Computed values

compound  space group  method  result
orthorhombic Rb7ZrP4  #31  r²SCAN+rVV10  4d-projected local density of states at the Fermi level per eV per zirconium atom 0.043; 3p-projected local density of states at the Fermi level per eV per phosphorus atom 2.16
triclinic C14H14F3NO3  #2  r²SCAN+rVV10  formation enthalpy -0.41 eV/atom